Computed values

rigid-ion Morse (force field) predicts that SnGeSi$_2$O$_8$ in Imm2 (-2% biaxial strain in the (001) plane) has an energy relative to the unstrained cell of 10.69 meV/atom and a mean in-plane stress, positive in tension of -9.066 GPa.
PET-OMAD-S (machine-learned potential) gives Nb6As5P in C2 an energy of formation of -0.80 eV/atom.
rSCAN predicts that Ag$_2$PbSnS$_4$ in C2/m (+1.6% uniaxial strain along [100]) has a density of states within about 0.2 eV of the Fermi level of 0.201 states/eV per atom.
revPBE predicts that 1T-TiSSe has a calculated band gap of 0.00 eV.
LDA (VWN) gives BiSi3 in Im-3m (-1% biaxial strain in the (001) plane) a calculated band gap of 0.00 eV.
CHGNet 0.3.0 (machine-learned potential) gives MgCuMn$_4$O$_8$ in F$\bar{4}$3m a volume of 11.1 Å³/atom.
WC gives Pt$_3$PdSi$_4$ in Pm (+3.6% shear strain between [001] and [100]) a density of states within about 0.2 eV of the Fermi level of 0.234 states/eV per atom.
DFT-PBE predicts that spinel CdCr$_2$S$_4$ in Fd$\bar{3}$m (+2.25% biaxial strain in the (001) plane, other dimensions held) has a lowest optical phonon at the zone centre (negative if imaginary) of 85.83 cm⁻¹.
PW91 gives Pt3Bi2 in P-3m1 a density of states within about 0.2 eV of the Fermi level of 0.552 states/eV per atom.
LDA+U predicts that KLaSn$_2$O$_6$ in Fm$\bar{3}$m has a shear modulus (Hill average) of 98.96 GPa, a Young's modulus (Hill average) of 250.8 GPa, an elastic constant C11 of 345.5 GPa, an elastic constant C12 of 96.30 GPa and an elastic constant C44 of 84.79 GPa.
DFT-r2SCAN predicts that Fe2Ge3 in P-4c2 (remark: doubtful: the gap is so narrow that the bands may be inverted) has a hole mass (harmonic mean over directions) of 0.274 m_e.
DFT-PBE predicts that a sheet of GaTe has an ionization energy of 5.27 eV.
DFT-PBE gives PtZn2 in Fm-3m a density of 10.14 g/cm³, a mean distance to the nearest neighbour of 2.588 Å, a lattice constant a of 5.977 Å and a mean distance from the Zn site to its 4 nearest neighbours of 2.588 Å.
vdW-DF-cx predicts that SnWSe$_4$ in P2/m has a density of states within about 0.2 eV of the Fermi level of 0.367 states/eV per atom.
DFT-HSE06 gives HfTi$_3$O$_8$ in C2/m (+1.5% uniaxial strain along [001]) a calculated band gap of 3.43 eV.
DFT-PBEsol predicts that Ag$_2$H$_2$OTe in Pm has a mean distance from the Te site to its first shell of neighbours of 1.737 Å.
vdW-DF-C09 gives HfZrW$_4$ in F$\bar{4}$3m (remark: doubtful: it includes the strain energy of another functional's geometry) an energy of formation of -0.13 eV/atom.
SevenNet-l3i5 (machine-learned potential) gives Cs₂IrCl₃I₃ in R3m an energy of formation of -1.07 eV/atom.
DFT-PBEsol predicts that Ru5Rh in C2/m has a density of states within about 0.2 eV of the Fermi level of 1.033 states/eV per atom.
DFT (LDA) gives CsCl-type TaMo a density of states within about 0.2 eV of the Fermi level of 0.612 states/eV per atom and a mean Fermi velocity of 7.775 10⁵ m/s.
PET-OMAD-S (machine-learned potential) predicts that ScTaNb$_2$Mn$_2$ in Imm2 has a volume of 15.9 Å³/atom.
PBE+rVV10L predicts that Os in P63/mmc has a resistivity times mean free path, ρλ (in the basal plane) of 6.492 10⁻¹⁶ Ω m² and a resistivity times mean free path, ρλ (along c) of 4.378 10⁻¹⁶ Ω m².
DFT-PBEsol gives rhombohedral RbGeI3 in R3m a hole mass (harmonic mean over directions) of 0.037 m_e, a shear modulus (Hill average) of 9.53 GPa, a Young's modulus (Hill average) of 23.90 GPa, an elastic constant C11 of 33.11 GPa and an elastic constant C12 of 10.09 GPa.
GW (G0W0 from LDA) gives MgBe2N2 in P-3m1 a calculated band gap of 5.92 eV.
r²SCAN+rVV10 predicts that Ti$_2$TaNbN$_4$ in P2/m has a calculated band gap of 0.00 eV.
DFT-PBEsol predicts that CaS$_3$ in Pmm2 (at 2 GPa) (remark: doubtful: the k-mesh, or the interpolation on it, may be too coarse) has a longest distance from Ca to its first shell of neighbours of 2.851 Å.
DFT (LDA) gives a freestanding sheet of S₈VWZr₂ (remark: not the ground state; doubtful) a net moment of 0.10 μB/atom.
DFT-PBE predicts that TiFeO3 in R3c (remark: not the ground state) has a density of 4.797 g/cm³, a mean distance to the nearest neighbour of 1.933 Å, a lattice constant a of 5.106 Å, a lattice constant c of 13.95 Å and a mean distance from the Fe site to its 6 nearest neighbours of 2.101 Å. In experiments on it, the density is 4.9 g/cm³ (wangdaodeite (LiNbO3 type)) and a = 5.124, c = 13.733 Å (LiNbO3-type, natural grains in shocked meteorite, electron diffraction).
PET-OMat-S (machine-learned potential) gives In$_2$AlP$_2$As in P3m1 an energy of formation of -0.30 eV/atom.
HSE06@PBE gives GeSi$_4$C$_5$ in P3m1 (+1% biaxial strain in the (0001) plane) a calculated band gap of 2.33 eV.
DFT-PBE gives ZnSiN$_2$ in P3m1 (+1% uniaxial strain along [0001]) a mean transverse strain of -0.180 %.
DFT-PBEsol predicts that In$_3$Li$_5$O$_4$ in Pm (at 4 GPa) has a volume of 12.8 Å³/atom.